| Compound | Space group | Case | Theory | Remark | Result | lab value |
|---|---|---|---|---|---|---|
| ZnGa2SnP4 | I-42m | - | r2SCAN+rVV10 | - | max. principal κL (300 K, BTE, r2SCAN) 53.31 W/mK | - |
| GeSi8As7(0001) slab | P-3m1 | - | r2SCAN | - | surface energy σ 0.03 J/m2 | - |
| Ta13Nb2(100) slab | P42/mnm | - | PBEsol | - | surface energy σ 2.84 J/m2 | - |
| In2Te3S2 | C2/m | temperature: 300, bands: hse06, carriers: electrons, doping: 19 | AMSET without the carriers' screening of phonons (r2SCAN's bands fitted to HSE06's, with spin-orbit coupling) | - | μn at 300 K from AMSET 192 cm²/(V s); second-best-axis μn at 300 K computed with AMSET 166 cm²/(V s); fraction of electron scattering due to polar phonons in the pure crystal at 300 K 98 %; polar optical phonon scattering rate of electrons in the pure crystal at 300 K 43.6 per ps; AMSET carrier mobility at an n-type doping level of 10¹⁹ cm⁻³ and T = 300 K 132 cm²/(V s); σ (AMSET, ne = 10¹⁹ cm⁻³, T = 300 K) 212 S/cm | - |
| Ga3Te2Se | Cmcm | temperature: 900, bands: hse06, carriers: electrons, doping: 19 | strained cells' stresses (r2SCAN+rVV10) | - | input longitudinal modulus for the AMSET calculation 50 GPa | - |
| WNiB2 | Pnma | - | r2SCAN | - | total magnetic moment per atom 0.00 μB/atom | - |
| Ti4N3 | Cmmm | temperature: 300 | PET-OMAD, anharmonic (SCPH), static frequency at 300 K, on a structure that the potential relaxed and DFT didn't | - | static frequency of the lowest Γ-point optical phonon at 300 K from SCPH with a machine-learned potential 234 cm-1 | - |
| Na3P | Fm-3m | temperature: 600, bands: hse06, doping: 21 | Boltzmann transport at a constant relaxation time (r2SCAN's bands fitted to HSE06's, with spin-orbit coupling) | - | power factor S²σ at optimal electron doping at 600 K for a relaxation time of 10 fs 3.8 μW/(cm K²); maximum n-type power factor along the best axis at 600 K (τ = 10 fs) 3.8 μW/(cm K²); peak σS² along the most favorable axis relative to σS² along the least favorable axis at equal n-type doping (600 K) 1.0; Seebeck coefficient at 600 K and a hole concentration of 10²¹ cm⁻³ in the constant relaxation time approximation 191 uV/K; m*_cond (p = 10²¹ cm⁻³, T = 600 K) 1.33 m_e; hole complexity factor at 600 K and p = 10²¹ cm⁻³ 6.1 | - |
| Ti5CN4 | I4/m | - | r2SCAN | - | ρph(300 K) along the best-conducting direction (r2SCAN) 15.37 micro-ohm cm; resistivity anisotropy ρ_max/ρ_min (r2SCAN) 1.20; ρph(77 K) from Ziman's formula with r2SCAN 1.03 micro-ohm cm; phonon-limited temperature coefficient of resistivity α (r2SCAN, 300 K) 0.462 % per K; electron transport lifetime τtr at 300 K (Drude model, r2SCAN) 6.9 fs; plasma energy ħω_p (r2SCAN) 6.41 eV | - |
| K3OI | Pm-3m | temperature: 900, bands: hse06, carriers: holes, doping: 19 | perturbation theory (r2SCAN) | - | clamped-ion permittivity ε∞ used for AMSET transport calculations 3.0 | - |
| Li2MgSe2 | R3m | - | r2SCAN+rVV10 | - | formation energy -1.39 eV/atom | - |
| PdBe2 | P63/mmc | spin-orbit: if heavy | isotropic Eliashberg theory in r2SCAN | - | isotropic Eliashberg Tc (r2SCAN, SOC-corrected where applicable) 0.2 K | - |
| LaBN2 | Cmc21 | - | r2SCAN+rVV10 | - | total magnetic moment per atom 0.00 μB/atom | - |
| Te2Se | P21/c | - | r2SCAN | - | incompressibility 13 GPa | - |
| BeGeN2 | I-42d | temperature: 300 | r2SCAN+rVV10 | - | max. principal κL (300 K, BTE, r2SCAN) 92.16 W/mK; Tr(κL)/3 of the isotopically pure material at 300 K (BTE, r2SCAN functional) 100.18 W/mK; relative weight of four-phonon processes in the scattering of heat-conducting phonons at 300 K (r2SCAN Boltzmann transport) 1.0 %; phonon mean free path at 50% cumulative lattice thermal conductivity at 300 K (BTE, r2SCAN) 274.4 nm; a-axis lattice thermal conductivity at 300 K (r2SCAN, phonon BTE) 77.25 W/mK; κ_lat,b (300 K, BTE, r2SCAN) 77.25 W/mK | - |
| LiSc2Cu | F-43m | - | r2SCAN | - | volume 17.4 Å³/atom | - |
| Pd6O3BrCl5 | I-4m2 | - | r2SCAN with the gap of HSE06, with independent particles | - | extinction coefficient k of the film at 193 nm 1.18; refractive index n of the film at 193 nm 2.18 | - |
| LiBe2GaTe4 | I-42m | - | r2SCAN | - | calculated band-gap energy 1.67 eV | - |
| TlNi4O8 | I4/m | (110) surface | r2SCAN | perhaps lowered by a distortion | surface energy σ 0.70 J/m2 | - |
| Cu2GeTe3 | Pm | - | r2SCAN+rVV10 | - | formation energy -0.03 eV/atom | Cu2GeTe3 (phase not stated): formation enthalpy -92 kJ/mol, or -0.159 eV/atom (298 K, EMF) |
| GaRuO4 | P21/c | - | r2SCAN, Reuss's bound at 300 K | - | bulk modulus (Reuss bound) at 300 K calculated with r²SCAN 213.1 GPa | - |
| Zr2SnO2 | I4/mmm | - | r2SCAN | - | volume 16.0 Å³/atom | - |
| ScV5C6 | C2/m | - | r2SCAN | - | incompressibility 286 GPa | - |
| ZnGaAsS | Pmm2 | - | HSE06 | - | calculated band-gap energy 1.69 eV | - |